Calculated properties

compound	system	functional	remark	removal energy (at the easiest site found, with any ligands taken from the surface) [eV]
structurally rearranged, initially clean (001) face of monoclinic ZrO2 that has adsorbed 16.8 HF molecules per square nanometer	removal of one surface atom as ZrF4(g), in-plane supercell area: 1.07 nm2	r²SCAN+rVV10	not checked against measurements; a rebuilt layer, which a real surface needn't reach; an upper bound	3.25
previously adsorbate-free (110) face of GaAs loaded with 8.9 HCl per square nanometer	removal of one surface atom as GaCl3(g), in-plane supercell area: 1.35 nm2	HSE06//r²SCAN+rVV10	not checked against measurements; a rebuilt layer, which a real surface needn't reach; an upper bound	0.39